1. hydroxylated α-cristobalite SiO$_{2}$(101) with 4.9 single silanols per nm², reaction O-VO(OiPr)2* + H2O → O-V(OH)2(OiPr)2* (addition across a double bond; following O-H* + VO(OiPr)3 → O-VO(OiPr)2* + iPrOH; the grafted V is bonded to one O of the surface), in-plane supercell area 1.63 nm²: r2SCAN+rVV10 (remark: not checked against measurements) E$_{ads}$ before reaction (negative = bound) -0.73 eV, energy of reaction, from isolated reactants to product 0.13 eV, reaction energy relative to the separated reactants, product at the best site found 0.00 eV